First-principles data

compound & symmetry & case & functional & remark & result \\
\hline
Ba2 I1 K1 O6 & No. 148 & - & HSE06 hybrid DFT & doubtful: the cell's symmetry or starting geometry may have kept it from a lower structure & computed minimum direct energy gap 5.190 eV \\
Ge1 Mn1 Sc1 & No. 129 & - & MS-PBEl & - & DOS near E$_{F}$ (about ±0.2 eV) 0.488 states/eV per atom; spin polarisation of the electronic states near the Fermi level -16.20 %; maximum local spin moment 2.361 Bohr magnetons \\
Ag3 Ni4 & No. 139 & - & r2SCAN meta-GGA & - & average volume per atom 13.4 Å^3/atom \\
Ag1 Au1 Rh6 Zn4 & No. 139 & - & DFT (PBEsol) & without LO-TO splitting & maximum zone-center phonon frequency (no LO-TO splitting) 259 1/cm \\
Co3 Ir1 & No. 187 & - & DFT (PBEsol) & not the ground state & average volume per atom 11.6 Å^3/atom \\
La9Co2NiBi3 & P-3m1 & -1.2% uniaxial strain along [1-100] & r2SCAN meta-GGA & - & lattice parameter along the a axis 7.506 Å; unit-cell edge length c 9.295 Å; density 7.452 g/cm^3; nearest-neighbor distance averaged over all atoms 2.867 Å; shortest Co–neighbor distance in the first coordination shell 2.602 Å; d$_{max}$ from Co to its first coordination shell 2.677 Å \\
Nb6 Si1 W1 & No. 200 & cell parameters taken from V$_{6}$WSi & HSEsol & - & DOS near E$_{F}$ (about ±0.2 eV) 0.413 states/eV per atom \\
YGeSi & Cmcm & - & WC & - & ΔE$_{f}$ -0.67 eV per atom \\
Cu2 Ga4 V1 Zr1 & No. 99 & -1.5% uniaxial deformation along [100] & HSE06 hybrid DFT & - & computed band gap 0.00 eV \\
Al1 Cd1 Rh4 Sc2 & No. 123 & - & HSE06 hybrid DFT & - & ΔE$_{f}$ -1.10 eV per atom \\
Al2 P1 Sb1 & No. 122 & at 0.5 GPa & HSE06 hybrid DFT & - & relative volume variation -0.776 % \\
ScLuZr6 & P-6m2 & - & r2SCAN meta-GGA & - & average volume per atom 24.1 Å^3/atom \\